First-principles data

* N_O-H complex near the a-Al2O3/a-InGaZn4O7 interface, d_int = 0.3 Å (in a-Al2O3, from interface #1): HISS (remark: one site in one model; includes a wider rearrangement of the stack; the same calculation in HSE06 missed its lab check) Fermi level above the amorphous InGaZn4O7 VBM at which charge states +3 and 0 have equal formation energy 1.50 eV